According to PBE+D3(BJ), Sn2Re2S7Se (P3m1) (+2% biaxial strain in the (0001) plane, other dimensions held) has an average DOS within approximately ±0.4 eV of the Fermi level of 0.319 states/eV per atom, an E_strained − E_unstrained of 11.47 meV per atom and an average in-plane stress (σxx + σyy)/2 (tensile > 0) of 4.566 GPa. According to PBEsol, delta-molybdenum mononitride (P6_3mc) (-1.5% uniaxial deformation along [0001]) (remark: doubtful: the average over energy may be far from the value at the Fermi level itself, and can even change the other way) has an average DOS within approximately ±0.4 eV of the Fermi level of 0.386 states/eV per atom. At the PBEsol level, LiSr3IrO6 (lithium strontium iridium oxide) (R-3c) (under biaxial strain of -0.5% in the (0001) plane) shows an average DOS within approximately ±0.4 eV of the Fermi level of 0.401 states/eV per atom, a spin polarization near the Fermi level of -47.09 %, a highest spin magnetic moment among all atomic sites of 1.062 μ_B, an E_strained − E_unstrained of 0.607 meV per atom and an average in-plane stress (σxx + σyy)/2 (tensile > 0) of -1.194 GPa. At the PBEsol level, Ba3Fe2O5Se (P4/mmm) (fixed Ba3Fe2O5Te cell) shows an average DOS within approximately ±0.4 eV of the Fermi level of 0.436 states/eV per atom, a spin polarization near the Fermi level of -32.92 % and a highest spin magnetic moment among all atomic sites of 3.423 μ_B.